DFT results

Calculations on an In atom (bonded to 6 O at 2.09 to 2.34 Å) in amorphous ternary oxide containing indium and gallium in a mole ratio of 2 to 1 (defect-free, melt-quenched sample 7) with LAK on r²SCAN geometries (remark: such values missed their lab check, which had only other elements; a learned potential made the glass) yield a quadrupole coupling constant C_Q of ¹¹⁵In of -198 MHz.
With HSE06 on r²SCAN geometries, we obtain for an In atom (bonded to 5 O; 3.35 Å from the defect) at interstitial H (charge +1; as a hydroxyl; nearest metals In at 2.5 Å, In at 2.7 Å, In at 2.9 Å, In at 3.2 Å and In at 3.3 Å) in amorphous In-Ga oxide (In:Ga = 3:1) (remark: such values missed their lab check, which had only other elements; a learned potential made the glass) a quadrupole coupling constant C_Q of ¹¹⁵In of 225 MHz.
With DFT-r2SCAN, we obtain for an In atom (with a share of the trapped electrons; neighbours O at 2.19, 2.20 and 2.46 Å; nearest metal In at 3.01 Å; 2.85 Å from the defect) at interstitial H (charge -1; as a hydroxyl; nearest metals Ga at 2.5 Å, Ga at 2.6 Å, In at 2.9 Å, In at 3.1 Å and Ga at 3.3 Å) in amorphous In-Ga oxide (In:Ga = 1:2) (remark: such values missed their lab check, which had only other elements; a learned potential made the glass; it may ionize in a larger cell; metals trap two of the electrons, and in HSE06 such forms are almost never as stable as charge +1) a quadrupole coupling constant C_Q of ¹¹⁵In of 300 MHz and an electric field gradient asymmetry parameter of 0.25.
With LAK on r²SCAN geometries, we obtain for an In atom (with a share of the trapped electrons; neighbours O at 2.21, 2.26, 2.50 and 2.52 Å; nearest metal In at 2.91 Å; 2.82 Å from the defect) at interstitial H (charge -1; as a hydroxyl; nearest metals Ga at 2.3 Å, Ga at 2.3 Å, Ga at 2.7 Å, In at 2.8 Å and In at 2.9 Å) in In-Ga-Zn oxide (amorphous, 2:3:1 metal atomic ratio) (remark: such values missed their lab check, which had only other elements; a learned potential made the glass; metals trap two of the electrons, and in HSE06 such forms are almost never as stable as charge +1) a quadrupole coupling constant C_Q of ¹¹⁵In of -349 MHz and an electric field gradient asymmetry parameter of 0.14.
Calculations on an In atom (bonded to 5 O; 2.72 Å from the defect) at an O vacancy holding two H (charge +2; as one H on metal and a hydroxyl; the missing O was bonded to 2 In and 1 Ga; nearest metals Ga at 1.8 Å, In at 2.0 Å, In at 2.3 Å, In at 3.2 Å and In at 3.5 Å) in amorphous In-Ga-Zn oxide (In:Ga:Zn = 10:1:1) with DFT-r2SCAN (remark: such values missed their lab check, which had only other elements; a learned potential made the glass) yield a quadrupole coupling constant C_Q of ¹¹⁵In of 234 MHz and an electric field gradient asymmetry parameter of 0.83.
Calculations on an In atom (bonded to 6 O at 2.13 to 2.27 Å) in amorphous ternary oxide containing indium and zinc in a mole ratio of 2 to 1 (defect-free, melt-quenched sample 4) with r²SCAN with semicore states (remark: such values missed their lab check, which had only other elements; a learned potential made the glass) yield a quadrupole coupling constant C_Q of ¹¹⁵In of 209 MHz.
With HSE06 on r²SCAN geometries, we obtain for an In atom (with a share of the trapped electrons; neighbours O at 2.10, 2.14 and 2.41 Å; nearest metal Zn at 2.80 Å; 1.52 Å from the defect) at an O vacancy (charge 0; the missing O was bonded to 3 In and 2 Zn; nearest metals In at 1.5 Å, In at 2.3 Å, In at 2.4 Å, Zn at 2.4 Å and Zn at 2.5 Å) in In-Ga-Zn oxide (amorphous, 4:1:1 metal atomic ratio) (remark: such values missed their lab check, which had only other elements; a learned potential made the glass) a quadrupole coupling constant C_Q of ¹¹⁵In of 437 MHz and an electric field gradient asymmetry parameter of 0.53.
Calculations on an In atom (bonded to 4 O and 1 H; to 5 O without the defect; 1.83 Å from the defect) at an O vacancy holding one H (charge -1; as H on metal; the missing O was bonded to 2 In and 2 Zn; nearest metals Zn at 1.8 Å, In at 1.9 Å, In at 1.9 Å, Zn at 2.5 Å and Zn at 3.1 Å) in In-Ga-Zn oxide (amorphous, 5:1:6 metal atomic ratio) with DFT-r2SCAN (remark: such values missed their lab check, which had only other elements; a learned potential made the glass; the structure isn't a minimum in HSE06; metals trap two of the electrons, and in HSE06 such forms are almost never as stable as charge +1) yield a quadrupole coupling constant C_Q of ¹¹⁵In of -253 MHz and an electric field gradient asymmetry parameter of 0.79.
Calculations on an In atom (bonded to 6 O; 3.81 Å from the defect) at interstitial H (charge -1; as a hydroxyl; nearest metals Zn at 2.6 Å, Zn at 2.7 Å, In at 2.7 Å, Ga at 3.0 Å and Zn at 3.2 Å) in In-Ga-Zn oxide (amorphous, 2:1:2 metal atomic ratio) with DFT-r2SCAN (remark: such values missed their lab check, which had only other elements; a learned potential made the glass; it may ionize in a larger cell; metals trap two of the electrons, and in HSE06 such forms are almost never as stable as charge +1; includes a lasting rearrangement of the glass; the sign means little, as η is near 1) yield a quadrupole coupling constant C_Q of ¹¹⁵In of 224 MHz and an electric field gradient asymmetry parameter of 0.92.
Calculations on an In atom (bonded to 5 O; 3.60 Å from the defect) at an O vacancy holding one H (charge +1; as H on metal; the missing O was bonded to 4 Zn; nearest metals Zn at 1.9 Å, Zn at 2.0 Å, Zn at 2.1 Å, Zn at 2.1 Å and Zn at 3.5 Å) in amorphous In-Zn oxide (In:Zn = 1:5) with LAK on r²SCAN geometries (remark: such values missed their lab check, which had only other elements; a learned potential made the glass) yield a quadrupole coupling constant C_Q of ¹¹⁵In of -153 MHz.
Calculations on an In atom (with a share of the trapped electrons; neighbours O at 2.14, 2.25, 2.26 and 2.27 Å; nearest metal In at 3.03 Å; 3.35 Å from the defect) at interstitial H (charge -1; as a hydroxyl; nearest metals Zn at 2.5 Å, In at 2.6 Å, In at 2.6 Å, In at 2.7 Å and In at 3.1 Å) in amorphous ternary oxide containing indium and zinc in a mole ratio of 5 to 1 with DFT-r2SCAN (remark: such values missed their lab check, which had only other elements; a learned potential made the glass; it may ionize in a larger cell; metals trap two of the electrons, and in HSE06 such forms are almost never as stable as charge +1; includes a lasting rearrangement of the glass) yield a quadrupole coupling constant C_Q of ¹¹⁵In of -155 MHz and an electric field gradient asymmetry parameter of 0.48.
Calculations on an In atom (neighbours O at 2.10, 2.12, 2.18, 2.21, 2.24 and 2.27 Å; nearest metal Zn at 3.14 Å; 3.05 Å from the defect) at interstitial H (charge +1; as a hydroxyl; nearest metals In at 2.6 Å, In at 2.7 Å, In at 2.8 Å, Zn at 3.0 Å and In at 3.1 Å) in amorphous In-Zn oxide (In:Zn = 1:1) with DFT-r2SCAN (remark: such values missed their lab check, which had only other elements; a learned potential made the glass) yield a quadrupole coupling constant C_Q of ¹¹⁵In of 151 MHz and an electric field gradient asymmetry parameter of 0.49.
Calculations on an In atom (bonded to 5 O; to 6 O without the defect; 2.50 Å from the defect) at an O vacancy holding one H (charge +1; as H on metal; the missing O was bonded to 2 In and 2 Zn; nearest metals Zn at 2.0 Å, In at 2.1 Å, Zn at 2.1 Å, In at 2.5 Å and Zn at 2.9 Å) in amorphous In-Zn oxide (In:Zn = 1:2) with HSE06 on r²SCAN geometries (remark: such values missed their lab check, which had only other elements; a learned potential made the glass) yield a quadrupole coupling constant C_Q of ¹¹⁵In of 277 MHz.
Calculations on an In atom (bonded to 6 O; 3.94 Å from the defect) at an O vacancy with one H 3.0 Å away (charge -1; as H on metal; the missing O was bonded to 1 Ga and 2 Zn; the metals nearest to the vacant site are Ga at 1.6 Å, Zn at 1.7 Å, Zn at 2.0 Å, Zn at 3.0 Å and Zn at 3.2 Å) in amorphous In-Ga-Zn oxide (In:Ga:Zn = 5:1:3) with HSE06 on r²SCAN geometries (remark: such values missed their lab check, which had only other elements; a learned potential made the glass; it may ionize in a larger cell; metals trap two of the electrons, and in HSE06 such forms are almost never as stable as charge +1; the sign means little, as η is near 1) yield a quadrupole coupling constant C_Q of ¹¹⁵In of 208 MHz.
With LAK on r²SCAN geometries, we obtain for an In atom (bonded to 7 O; to 6 O without the defect; 3.71 Å from the defect) at an O vacancy holding one H (charge -1; as H on metal; the missing O was bonded to 1 Ga and 3 Zn; nearest metals Ga at 1.8 Å, Zn at 1.9 Å, Zn at 2.5 Å, Zn at 2.9 Å and Zn at 3.3 Å) in amorphous In-Ga-Zn oxide (In:Ga:Zn = 2:1:3) (remark: such values missed their lab check, which had only other elements; a learned potential made the glass; it may ionize in a larger cell; metals trap two of the electrons, and in HSE06 such forms are almost never as stable as charge +1) a quadrupole coupling constant C_Q of ¹¹⁵In of 166 MHz.
With HSE06 on r²SCAN geometries, we obtain for an In atom (bonded to 6 O; 3.79 Å from the defect) at an O vacancy holding one H (charge -1; as H on metal; the missing O was bonded to 1 In, 1 Ga and 2 Zn; nearest metals Zn at 1.6 Å, Ga at 1.7 Å, Zn at 2.0 Å, In at 2.6 Å and Zn at 3.2 Å) in In-Ga-Zn oxide (amorphous, 4:2:3 metal atomic ratio) (remark: such values missed their lab check, which had only other elements; a learned potential made the glass; it may ionize in a larger cell; metals trap two of the electrons, and in HSE06 such forms are almost never as stable as charge +1) a quadrupole coupling constant C_Q of ¹¹⁵In of -201 MHz.